Al substituting for Si at the C49-TiSi2(010)/Si(001) interface, sheet concentration of 1.69×10¹⁴ atoms/cm²
functional: r2SCAN
remark: a nearly equal site gives another shift; the contact is strongly strained; an idealized interface; this method failed its lab check
energy change on moving the impurity from bulk silicon to the interface: -1.13 eV
E_interface − E_bulk(C49-TiSi2) of the dopant: -0.27 eV
ΔE_partition (Si → C49-TiSi2): -0.86 eV

Si-site Sn at the interface of TiSi2(311) (C54 structure) with silicon (111), sheet concentration of 1.3×10¹⁴ atoms/cm²
functional: r2SCAN
remark: the contact is strongly strained; an idealized interface; this method failed its lab check
energy change on moving the impurity from bulk silicon to the interface: -0.50 eV
ΔE_seg from C54-TiSi2: -0.83 eV
impurity energy in bulk C54 TiSi2 referenced to bulk Si: 0.33 eV

Sb in place of Ge or Si at the interface of Si0.5Ge0.5 on Ge(001), 0.78×10¹⁴ per cm²
functional: r2SCAN
remark: the alloy is an ordered stand-in
energy change on moving the impurity from bulk germanium to the interface: -0.08 eV
bulk-to-interface segregation energy ΔE_seg (Si0.5Ge0.5 bulk reference): 0.07 eV

P_Ge substitutional impurity at the NiGe(101)∥Ge(111) interface, sheet concentration of 1.79×10¹⁴ atoms/cm²
functional: HSE06
remark: the reference site may not be converged; an idealized interface; the same calculation in r2SCAN failed its lab check
energy change on moving the impurity from bulk germanium to the interface: -1.29 eV
bulk-to-interface segregation energy ΔE_seg (NiGe bulk reference): -0.23 eV
partitioning energy (bulk NiGe minus bulk Ge): -1.06 eV

Se in place of As or P at the interface of In0.5Ga0.5P on GaAs(001), 1.56×10¹⁴ per cm²
functional: HSE06
bulk-to-interface segregation energy ΔE_seg (GaAs bulk reference): -0.11 eV
bulk-to-interface segregation energy ΔE_seg (In0.5Ga0.5P bulk reference): 0.01 eV
partition energy E_part (in In0.5Ga0.5P − in GaAs): -0.12 eV

F interstitial at the Sc3Si5(11-20)/Si(001) interface, sheet concentration of 1.12×10¹⁴ atoms/cm²
functional: HSE06
remark: another sort of site lies lower; an idealized interface; the same calculation in r2SCAN failed its lab check
energy change on moving the impurity from bulk silicon to the interface: -2.34 eV
bulk-to-interface segregation energy ΔE_seg (Sc3Si5 bulk reference): -0.77 eV
partitioning energy (bulk Sc3Si5 minus bulk Si): -1.57 eV
change in n-type Schottky barrier height (doped − undoped): 0.16 eV

Sn in place of Ga or In at the interface of In0.25Ga0.75N on GaN(0001), 0.95×10¹⁴ per cm²
functional: r2SCAN
bulk-to-interface segregation energy ΔE_seg (GaN bulk reference): -0.34 eV
bulk-to-interface segregation energy ΔE_seg (In0.25Ga0.75N bulk reference): -0.09 eV

interstitially incorporated Cl at the TiSi2(311)/Si(111) interface, TiSi2 in the C54 phase, sheet concentration of 0.43×10¹⁴ atoms/cm²
functional: r2SCAN
remark: another sort of site lies lower; the contact is strongly strained; an idealized interface; this method failed its lab check
energy change on moving the impurity from bulk silicon to the interface: -1.78 eV
ΔE_seg from C54-TiSi2: -3.06 eV

Ga_Si substitutional impurity at the NiSi(212)∥Si(001) interface, sheet concentration of 1.69×10¹⁴ atoms/cm²
functional: r2SCAN
remark: the contact is strongly strained; an idealized interface; this method failed its lab check
energy change on moving the impurity from bulk silicon to the interface: -0.90 eV
bulk-to-interface segregation energy ΔE_seg (NiSi bulk reference): -0.25 eV
partitioning energy (bulk NiSi minus bulk Si): -0.65 eV

N in place of Ge or Si at the interface of SiO2 on Si0.75Ge0.25(001), 1.66×10¹⁴ per cm²
functional: r2SCAN
remark: another sort of site lies lower; a lone dopant may differ; an idealized interface; this method failed its lab check
bulk-to-interface segregation energy ΔE_seg (Si0.75Ge0.25 bulk reference): -1.34 eV
upward shift of the SiO2 band edges relative to those of Si0.75Ge0.25 caused by the dopant: -0.10 eV

interstitially incorporated O at the TiSi2(111)/Si(001) interface, TiSi2 in the C54 phase, sheet concentration of 1.12×10¹⁴ atoms/cm²
functional: r2SCAN
remark: an idealized interface; this method failed its lab check
energy change on moving the impurity from bulk silicon to the interface: -0.83 eV
ΔE_seg from C54-TiSi2: -2.47 eV
impurity energy in bulk C54 TiSi2 referenced to bulk Si: 1.64 eV
change in n-type Schottky barrier height (doped − undoped): -0.03 eV

Se in place of Si at the interface of NiSi2(001) on Si(001), 1.69×10¹⁴ per cm²
functional: r2SCAN
remark: a lone dopant may differ; an idealized interface; this method failed its lab check
energy change on moving the impurity from bulk silicon to the interface: -0.40 eV
bulk-to-interface segregation energy ΔE_seg (NiSi2 bulk reference): -0.72 eV
partitioning energy (bulk NiSi2 minus bulk Si): 0.32 eV
change in n-type Schottky barrier height (doped − undoped): -0.03 eV

C49-TiSi2(010) contact on Si0.5Ge0.5(001) with B at the Ge or Si site of the interface, sheet concentration of 0.81×10¹⁴ atoms/cm²
functional: r2SCAN
remark: another sort of site lies lower; the reference site may not be converged; an idealized interface; this method failed its lab check
bulk-to-interface segregation energy ΔE_seg (Si0.5Ge0.5 bulk reference): -0.33 eV
E_interface − E_bulk(C49-TiSi2) of the dopant: 0.31 eV

Br as an interstitial at the interface of Ge on Si(110), 1.59×10¹⁴ per cm²
functional: HSE06
remark: another sort of site lies lower
energy change on moving the impurity from bulk silicon to the interface: -0.24 eV
energy change on moving the impurity from bulk germanium to the interface: -0.04 eV
E(impurity in Ge) − E(impurity in Si): -0.19 eV

substitutional Se on the As site at the In0.5Al0.5As/In0.5Ga0.5As(001) interface, sheet concentration of 0.72×10¹⁴ atoms/cm²
functional: r2SCAN
bulk-to-interface segregation energy ΔE_seg (In0.5Ga0.5As bulk reference): 0.07 eV
bulk-to-interface segregation energy ΔE_seg (In0.5Al0.5As bulk reference): -0.13 eV

substitutional Bi on the As site at the In0.25Ga0.75As/GaAs(001) interface, sheet concentration of 1.56×10¹⁴ atoms/cm²
functional: r2SCAN
bulk-to-interface segregation energy ΔE_seg (GaAs bulk reference): -0.01 eV
bulk-to-interface segregation energy ΔE_seg (In0.25Ga0.75As bulk reference): -0.03 eV
partition energy E_part (in In0.25Ga0.75As − in GaAs): 0.02 eV
band offset shift (In0.25Ga0.75As − GaAs): 0.00 eV

Ge_Si substitutional impurity at the Sc3Si5(11-20)∥Si(001) interface, sheet concentration of 1.12×10¹⁴ atoms/cm²
functional: r2SCAN
remark: an idealized interface; this method failed its lab check
energy change on moving the impurity from bulk silicon to the interface: -0.22 eV
bulk-to-interface segregation energy ΔE_seg (Sc3Si5 bulk reference): -0.16 eV
partitioning energy (bulk Sc3Si5 minus bulk Si): -0.05 eV
change in n-type Schottky barrier height (doped − undoped): 0.01 eV

interstitial chlorine impurity at the film-substrate interface of GeO2 on Ge(111), sheet concentration of 1.79×10¹⁴ atoms/cm²
functional: HSE06
remark: another sort of site lies lower; a nearly equal site gives another shift; an idealized interface; this method failed its lab check
energy change on moving the impurity from bulk germanium to the interface: -1.52 eV

substitutional N on the P site at the In0.5Al0.5P/In0.5Ga0.5P(001) interface, sheet concentration of 0.78×10¹⁴ atoms/cm²
functional: r2SCAN
bulk-to-interface segregation energy ΔE_seg (In0.5Ga0.5P bulk reference): -0.63 eV
bulk-to-interface segregation energy ΔE_seg (In0.5Al0.5P bulk reference): 0.00 eV
band offset shift (In0.5Al0.5P − In0.5Ga0.5P): 0.00 eV

GaAs(001) contacted by Pd(001), with hydrogen in an interstitial site at the interface, sheet concentration of 1.56×10¹⁴ atoms/cm²
functional: r2SCAN
remark: an idealized interface; this method failed its lab check on Si and Ge
bulk-to-interface segregation energy ΔE_seg (GaAs bulk reference): -2.17 eV
energy change on moving the impurity from bulk palladium to the interface: -0.18 eV
energy of transfer from bulk GaAs to bulk palladium: -1.99 eV
change in n-type Schottky barrier height (doped − undoped): 0.00 eV

interstitial H at the PtSi(110)/Si0.5Ge0.5(111) interface, sheet concentration of 1.25×10¹⁴ atoms/cm²
functional: r2SCAN
remark: another sort of site lies lower; an idealized interface; this method failed its lab check
bulk-to-interface segregation energy ΔE_seg (Si0.5Ge0.5 bulk reference): -1.58 eV
bulk-to-interface segregation energy ΔE_seg (PtSi bulk reference): -1.50 eV
partition energy E_part (in PtSi − in Si0.5Ge0.5): -0.08 eV

CoSi2(001) contact on Si0.5Ge0.5(001) with B at the Ge or Si site of the interface, sheet concentration of 1.62×10¹⁴ atoms/cm²
functional: r2SCAN
remark: another sort of site lies lower; the contact is strongly strained; an idealized interface; this method failed its lab check
bulk-to-interface segregation energy ΔE_seg (Si0.5Ge0.5 bulk reference): -0.89 eV
bulk-to-interface segregation energy ΔE_seg (CoSi2 bulk reference): -1.85 eV
partition energy E_part (in CoSi2 − in Si0.5Ge0.5): 0.96 eV

P substituting for Si at the Si(001)/SiO2 interface (dimer-containing model), sheet concentration of 1.69×10¹⁴ atoms/cm²
functional: r2SCAN
remark: an idealized interface; this method failed its lab check
energy change on moving the impurity from bulk silicon to the interface: -0.27 eV

Si-site P at the interface of TiSi2(311) (C54 structure) with silicon (111), sheet concentration of 1.3×10¹⁴ atoms/cm²
functional: HSE06
remark: the contact is strongly strained; the reference site may not be converged; an idealized interface; the same calculation in r2SCAN failed its lab check
energy change on moving the impurity from bulk silicon to the interface: -1.05 eV
ΔE_seg from C54-TiSi2: -0.23 eV
impurity energy in bulk C54 TiSi2 referenced to bulk Si: -0.82 eV